Calculated properties

At the B3LYP-D4/C-PCM level, the second transition state in the aqueous cleavage of the Si-P bond of Si(OH)3-PH2 (a cluster model of phosphorus-doped silicon) by OH⁻ (3 further explicit waters, etchant at 1 mol/L, associative path; at this point: Si-P breaks) shows a Si–P distance to the leaving group of 2.834 angstrom and a magnitude of the imaginary wavenumber of 127 cm-1.